Simulation summary

formula  symmetry  case  functional  relative enthalpy ΔH vs. the Fm-3m polymorph [meV atom⁻¹]
cubic Fe$_3$Al  Pm-3m  12 GPa  MACE-MPA-0 (machine-learned potential)  10.82